Simulation summary

## Mg-Cu-In compound MgCu<sub>2</sub>In<sub>2</sub> (Pmmn)
r2SCAN meta-GGA results
color coordinate L*: 82
a* value: 2
b* value: -6
chroma in the CIE L*a*b* colour space: 6

## Mg-Au-Sn compound Mg<sub>5</sub>Au<sub>2</sub>Sn<sub>2</sub> (Cmce)
r2SCAN meta-GGA results
color coordinate L*: 91
a* value: 0.00
b* value: 0.00
chroma in the CIE L*a*b* colour space: 0.00